Computed values

- amorphous SiO2, reaction Si-O + H2S → Si-SH + H-O of one molecule with one Si-O bond, at one 1.62 Å bond picked as typical, with the attacked Si bonded to 4 O, and the leaving O to 2 Si at an angle of 128° to the bond: r2SCAN+rVV10 (remark: this method missed its lab check on reaction energies; a learned potential made the glass) ΔrE relative to the infinitely separated molecule and glass, negative if exoergic 1.35 eV
- amorphous SiOC (9 at.% C, no H, modeled as Si42C10O64), reaction Si-O + HCl → Si-Cl + H-O of one molecule with one Si-O bond, a single 1.7 Å bond, picked for its low TS energy, between the attacked Si (bound to 3 O, 1 C) and the leaving O (bound to 2 Si, bond angle 125°): rev-vdW-DF2 on r2SCAN+rVV10 geometries (remark: the same calculation in r2SCAN+rVV10 missed its lab check on reaction energies; the glass is a bond-switching model) ΔrE relative to the infinitely separated molecule and glass, negative if exoergic -0.64 eV
- underdense amorphous InGaZnO4 of density 5.53 g/cm³, Zn atom (bonded to 4 O at 1.86 to 2.06 Å), quenched structure 6, no defects: HSE06 on r2SCAN geometries (remark: such values missed their lab check; a learned potential made the glass) nuclear quadrupole coupling constant C_Q of ⁶⁷Zn -24.8 MHz
- SiO2 on the polar faces of 4H-SiC, O atom (bonded to 2 Si at 1.65 to 1.66 Å with an angle of 121°; 2.8 Å from the defect's centre; 1.0 Å into the amorphous SiO2 from the interface at the Si face (0001) of 4H-SiC) at an O dangling bond (backed by one Si) with F in place of the O (charge 0; 3.3 Å into the amorphous SiO2 from the interface at the Si face (0001) of 4H-SiC) in a stack: HSE06 (remark: one small model of the interface) ground-state IAO charge of O -0.89 e
- gas-phase dissociative ionization e⁻ + GeHMeCl → GeHCl + CH3⁺ + 2 e⁻: ωB97M-V//ωB97X-D3(BJ) (remark: not checked against measurements) thermodynamic threshold energy at 0 K 11.45 eV
- aluminum nitride AlN, H interstitial defect (H_i), charge +1, atom: N with 1 H at 1.01 Å and 3 Al at 1.90 Å, 1.0 Å from the defect: HSE06 ΔSCF on r2SCAN geometries (remark: such values missed their lab check) change in nitrogen 1s binding energy from its perfect-crystal value 1.60 eV
- amorphous Al2O3 with 7.2 OH groups/nm², C atom (bonded to H and 2 N) of intact adsorbed imidazole, 0.90 nm⁻² coverage: r2SCAN+rVV10 (remark: one small patch, and a learned potential made the glass; the surface is metastable, as it has a lower form) bonded C–H distance 1.08 Å, min. C-N bond distance 1.32 Å, longest C–N bond length 1.35 Å, perpendicular height above the outermost heavy atom of the adsorbate-free substrate 0.5 Å
- α-quartz GeO2, Si replacing Ge (Si_Ge): DD-RSH-CAM (remark: this charge state isn't settled) minimum Si–O interatomic distance in charge state +1 1.57 Å, off-center distance of the Si dopant, charge state +1 0.14 Å, minimum Si–O interatomic distance in charge state 0 1.60 Å, off-center distance of the Si dopant, charge state 0 0.03 Å
- isolated Ru atom adsorbed on Mo(110) covered by two pseudomorphic Nb overlayers: GGA-PBEsol (remark: not checked against measurements; the added element's arrangement is assumed) surface migration energy by the hopping mechanism, easiest direction 0.444 eV
- amorphous In-Ga-Zn oxide (In:Ga:Zn = 1:1:4), Zn atom (bonded to 4 O; 3.95 Å from the defect) at an O vacancy (charge +2; the missing O was bonded to 1 In and 3 Zn; nearest metals In at 2.0 Å, Zn at 2.4 Å, Zn at 2.4 Å, Zn at 2.5 Å and Zn at 3.1 Å): r²SCAN (remark: such values missed their lab check; a learned potential made the glass) nuclear quadrupole coupling constant C_Q of ⁶⁷Zn -24.3 MHz, quadrupolar asymmetry 0.60
- Ti (space group P63/mmc, hexagonal), Ti vacancy (Vac_Ti) diffusion, self-diffusion: r²SCAN (remark: not checked against measurements) activation energy for migration in three dimensions 0.50 eV
- non-crystalline Ga2O3, O atom (bonded to 3 Ga at 1.83 to 2.11 Å), quenched structure 2, no defects: LAK on r2SCAN geometries (remark: such values missed their lab check; a learned potential made the glass) oxygen-17 quadrupolar coupling C_Q -3.75 MHz
- Ru(tmm)(CO)3/H2 thermal ALD process for Ru on Ru(10-11), doses: 10 Pa for 2 s then 100 Pa for 10 s, with 5 s purges, tmm: trimethylenemethane: a mean-field microkinetic model on r2SCAN+rVV10//rev-vdW-DF2 (worse than guessing on published processes) (remark: this model missed its lab check; the model has no sink for the precursor's carbon, so any that stays limits growth; no growth of Ru, with solid C favoured; that may be false, as this functional puts deposition too far uphill) net Ru GPC at 100 °C 0.00 atoms/nm²
- lone Y atom on free-standing graphene with a V3 trivacancy: HSE06+rVV10 on r2SCAN+rVV10 geometries (remark: the same calculation in r2SCAN+rVV10 missed its lab check) E_bind at the most favourable binding site, free-atom reference, positive when bound 7.36 eV, transition-state energy for penetration relative to the free atom -6.65 eV, energy at the most stable site relative to an adatom on the pristine sheet -5.67 eV, energy relative to an adatom on the pristine sheet at the transition state for passing through -4.95 eV
- solid Mo(C20H30Si)H2 (C20H30Si has SMILES Cc1c(C)c(C)[c-]([Si](C)(C)[c-]2c(C)c(C)c(C)c2C)c1C), molecular crystal, space group P-1, 4 formula units per primitive cell, hypothetical packing copied from the W analogue: r2SCAN+rVV10//rev-vdW-DF2 (remark: the same calculation in rev-vdW-DF2 missed its lab check on differences between like compounds) electronic sublimation energy (no vibrational corrections) 135.4 kJ mol⁻¹, Δ_subH at 298 K (approximated by static Δ_subE − 2RT) 130.4 kJ mol⁻¹
- non-crystalline Ga-Zn oxide of metal composition Ga:Zn = 1:2, 24 Ga atoms, quenched structure 2, no defects: LAK on r2SCAN geometries (remark: such values missed their lab check; a learned potential made the glass) mean abs(C_Q) of Ga-71 over all sites 16.9 MHz, magnitude of the ⁷¹Ga quadrupole coupling constant C_Q averaged over the 22 atoms with 4 O nearest neighbors 16.7 MHz
- hafnium oxide HfO2 (space group Pca21, orthorhombic), C replacing O (C_O), charge +3, spin 1/2, on the O site with 4 Hf at a mean 2.18 Å, about C1 symmetry, nucleus: Hf with 6 O at 2.02 to 2.32 Å and 1 C at 2.25 Å, 2.25 Å from the atom with the most spin: HSE06 (remark: the electron may be partly the host's own; the isotropic part lacks core polarization) ¹⁷⁷Hf Fermi contact hyperfine interaction 53.1 MHz, ¹⁷⁷Hf anisotropic hyperfine parameter b (A∥ = a + 2b) 11.0 MHz
- bare, unpassivated (110) RuAl, P atom (bonded to 2 Ru and 2 Al of the surface) of reacted PCl3 (split into P (on Al and Ru) and 3 × Cl (on Al and Ru)), 1.00 nm⁻² coverage: RPBE ΔSCF on r2SCAN+rVV10 geometries (remark: its lab check passed, but had no case like this; other products may be lower) P 2p3/2 core-level binding energy (CLBE, Fermi-level reference, aligned to one measured peak) 128.60 eV
- bare NiAl(110), surface Al atom (bonded to 6 Ni and 4 Al, and to O of the adsorbate; 0.1 Å above the adsorbate-free surface's top heavy atom; one of 2 alike) beside adsorbed atomic O, coverage 1.08 per nm²: r2SCAN ΔSCF on r2SCAN+rVV10 geometries (remark: its lab check passed, but had no case like this) XPS chemical shift of Al 2p3/2 from the substrate component 0.32 eV, ΔBE_initial(Al 2p3/2) vs. substrate peak 0.33 eV, final-state (screening) contribution to the Al 2p3/2 binding energy shift from the substrate line -0.01 eV
- amorphous In-Zn oxide (In:Zn = 1:3), Zn atom (bonded to 4 O; 2.84 Å from the defect) at an O vacancy (charge +2; the missing O was bonded to 1 In and 4 Zn; nearest metals Zn at 2.0 Å, Zn at 2.0 Å, In at 2.3 Å, Zn at 2.8 Å and Zn at 2.9 Å): r²SCAN (remark: not checked against measurements; a learned potential made the glass; without the cell's charged background, about 0.2 eV higher per unit of positive charge; with the core hole its sign may differ) Zn 1s binding energy shift in the initial-state approximation, relative to the Zn mean in the pristine film 0.17 eV, initial-state Zn 1s core-level binding energy shift relative to the same atom in the defect-free structure 0.08 eV
- SiH2(OH)-Si(SiH3)3 + HO2⁻ reaction in water (Si–Si bond oxidation, silicon cluster model), stepwise oxidative pathway, 1 M etchant, 3 added explicit waters: PBE0-D3(BJ)/SMD//B3LYP-D4 (remark: this method missed its lab check; the change with temperature is unreliable) log₁₀(k_TST/s⁻¹) per bond (80 °C, [etchant] = 1 M) 6.1
- splitting of adsorbed AlCl3 into adsorbed AlCl2 and one chlorine adatom on the Al-terminated (001) face of theta-phase CuAl2 precovered with copper at an areal density of 21.9 atoms/nm², slab cell with a surface area of 1.46 nm²: rev-vdW-DF2 (remark: the layer has a lower arrangement that the search missed; the barrier may be too high, as the path starts above the reactants' lowest state; the saddle has no imaginary mode on a rigid slab; the surface itself rearranges; counts from the reactant's rearranged layer; the top may be too high, as its layer is in a higher form than the reactant's; the layer is metastable; the saddle is mainly another motion than the bond's breaking) stretched Al-Cl bond length in the TS geometry (bond breaking) 2.25 Å, net Bader charge of the adsorbate at the transition state -0.06 e, ZPVE correction to the forward barrier height -0.01 eV
- gas-phase dissociative electron attachment e⁻ + GaMe(SiMe3) → Ga(SiMe3)⁻ + CH3: B2GP-PLYP-D3(BJ)//ωB97X-D3(BJ) (remark: not checked against measurements) thermodynamic threshold energy at 0 K 1.32 eV
- amorphous oxide with a metal composition of In:Ga:Zn = 5:1:6, Zn atom (bonded to 4 O; 3.14 Å from the defect) at an O vacancy holding two H (charge 0; as two H on metals; the missing O was bonded to 1 In, 1 Ga and 1 Zn; nearest metals Zn at 1.9 Å, Ga at 1.9 Å, In at 2.3 Å, Zn at 3.4 Å and Zn at 3.5 Å): HSE06 on r2SCAN geometries (remark: such values missed their lab check; a learned potential made the glass) nuclear quadrupole coupling constant C_Q of ⁶⁷Zn -17.9 MHz